compound	system	functional	remark	standard Gibbs energy change at 25 °C [kJ/mol]
aqueous conversion of [Zn(C3H4N2)2(H2O)4]²⁺ (octahedral, singlet, ligand bound by 2 ring N, protonated at ring N ×2) to [Zn(C3H4N2)2(H2O)2]²⁺ (tetrahedral, singlet, ligand bound by 2 ring N, protonated at ring N ×2)	balanced by liquid water; ligand, in any protonation state: pyrazole	LC-ωPBE-D3(BJ)/SMD//B3LYP-D4 with no outer waters	not checked against measurements	-5.8
the aqueous conversion of [Zr(CHO2)(OH)3(H2O)2] (distorted octahedral, singlet, ligand bound by 1 carboxyl O) to [Zr(CHO2)(OH)3(H2O)3] (pentagonal bipyramidal, singlet, ligand bound by 1 carboxyl O)	balanced by liquid water; ligand, in any protonation state: formate	ωB97M-V/SMD//B3LYP-D4 with no outer waters	not checked against measurements	30.9
aqueous conversion of [Co(C2F3O2)(H2O)5]⁺ (octahedral, quartet, ligand bound by 1 carboxyl O) to [Co(C2F3O2)(H2O)4]⁺ (octahedral, quartet, ligand bound by 2 carboxyl O)	balanced by liquid water; ligand, in any protonation state: trifluoroacetate	ωB97M-V/SMD//B3LYP-D4 with no outer waters	not checked against measurements	8.7
the aqueous conversion of [Si(C2H3O2)2(OH)2] (tetrahedral, singlet, ligand bound by 2 carboxyl O) to [Si(C2H3O2)2(OH)2(H2O)] (trigonal bipyramidal, singlet, ligand bound by 2 carboxyl O)	balanced by liquid water; ligand, in any protonation state: acetate	ωB97M-V/SMD//B3LYP-D4 with no outer waters	not checked against measurements	24.1
aqueous conversion of [Fe(C3H7NO2)(OH)(H2O)4]²⁺ (octahedral, sextet, ligand bound by 1 carboxyl O, protonated at amine N) to [Fe(C3H7NO2)(OH)(H2O)3]²⁺ (octahedral, sextet, ligand bound by 2 carboxyl O, protonated at amine N)	balanced by liquid water; ligand, in any protonation state: β-alaninate	LC-ωPBE-D3(BJ)/SMD//B3LYP-D4 with no outer waters	not checked against measurements	-3.9
aqueous conversion of [Ru(C6H5O7)(OH)(H2O)2]⁻ (octahedral, doublet, ligand bound by 1 alcohol O and 2 carboxyl O, protonated at carboxyl O) to [Ru(C6H4O7)(H2O)3]⁻ (octahedral, doublet, ligand bound by 1 alcohol O and 2 carboxyl O)	balanced by liquid water; ligand, in any protonation state: citrate	LC-ωPBE-D3(BJ)/SMD//B3LYP-D4 with no outer waters	not checked against measurements	18.6
formation of trigonal bipyramidal [NbOF2(OH)(H2O)] (singlet) from distorted octahedral [NbOF2(OH)(H2O)2] (singlet) in water	any H2O consumed or released counted as liquid water	ωB97M-V/SMD//B3LYP-D4 with no outer waters	not checked against measurements	16.8
the aqueous conversion of [Cu(C2H4NO2)(H2O)3]⁺ (square pyramidal, doublet, ligand bound by 1 O on N and 1 carbonyl O, protonated at amide N) to [Cu(C2H4NO2)(H2O)4]⁺ (octahedral, doublet, ligand bound by 1 O on N and 1 carbonyl O, protonated at amide N)	balanced by liquid water; ligand, in any protonation state: acetohydroxamate	ωB97M-V/SMD//B3LYP-D4 with no outer waters	not checked against measurements	5.8
aqueous conversion of [Co(H2NSO3)(H2O)5]⁺ (octahedral, quartet, ligand bound by 1 amide N) to [Co(H2NSO3)(H2O)4]⁺ (octahedral, quartet, ligand bound by 1 amide N and 1 sulfuryl O)	balanced by liquid water; ligand, in any protonation state: sulfamate	r2SCAN-D4/SMD//B3LYP-D4 with no outer waters	not checked against measurements	13.8
the aqueous conversion of [Ca(H2O)9]²⁺ (tricapped trigonal prismatic, singlet) to [Ca(H2O)8]²⁺ (square antiprismatic, singlet)	balanced by liquid water	ωB97M-V/SMD//B3LYP-D4 with no outer waters	not checked against measurements	-18.5
the aqueous conversion of [Ni(CH2N5)(OH)(H2O)4] (octahedral, triplet, ligand bound by 1 ring N) to [Ni(CH2N5)(OH)(H2O)3] (trigonal bipyramidal, triplet, ligand bound by 1 ring N)	balanced by liquid water; ligand, in any protonation state: 5-aminotetrazolate	PBE0-D3(BJ)/SMD//B3LYP-D4 with no outer waters	not checked against measurements	8.5
aqueous conversion of [Zn(C6H4O2)(OH)(H2O)]⁻ (tetrahedral, singlet, ligand bound by 2 phenolic O) to [Zn(C6H4O2)(OH)(H2O)2]⁻ (trigonal bipyramidal, singlet, ligand bound by 2 phenolic O)	balanced by liquid water; ligand, in any protonation state: catecholate	ωB97M-V/SMD//B3LYP-D4 with 12 explicit outer waters and a learned potential's vibrations	not checked against measurements; unsure by about 10 kJ/mol	2.0
aqueous conversion of [Ti(C5H8NO2)(OH)3(H2O)] (distorted octahedral, singlet, ligand bound by 1 amine N and 1 carboxyl O) to [Ti(C5H9NO2)(OH)4] (trigonal bipyramidal, singlet, ligand bound by 1 carboxyl O, protonated at amine N)	balanced by liquid water; ligand, in any protonation state: L-prolinate	PBE0-D3(BJ)/SMD//B3LYP-D4 with no outer waters	not checked against measurements	16.6
aqueous conversion of [Fe(C6H4N3)(H2O)5]⁺ (octahedral, quintet, ligand bound by 1 ring N) to [Fe(C6H5N3)(OH)(H2O)4]⁺ (octahedral, quintet, ligand bound by 1 ring N, protonated at ring N)	balanced by liquid water; ligand, in any protonation state: benzotriazole	PBE0-D3(BJ)/SMD//B3LYP-D4 with no outer waters	not checked against measurements	19.3
aqueous conversion of [Zr(C2O4)(H2O)6]²⁺ (dodecahedral, singlet, ligand bound by 2 carboxyl O) to [Zr(C2HO4)(OH)(H2O)4]²⁺ (pentagonal bipyramidal, singlet, ligand bound by 2 carboxyl O, protonated at carboxyl O)	balanced by liquid water; ligand, in any protonation state: oxalate	r2SCAN-D4/SMD//B3LYP-D4 with no outer waters	not checked against measurements	26.2
the aqueous conversion of [Ru(HO2)(OH)3(H2O)2] (octahedral, triplet, ligand bound by 1 O, protonated at O) to [Ru(HO2)(OH)3(H2O)] (trigonal bipyramidal, singlet, ligand bound by 1 O, protonated at O)	balanced by liquid water; ligand, in any protonation state: peroxide	ωB97M-V/SMD//B3LYP-D4 with no outer waters	not checked against measurements	-1.6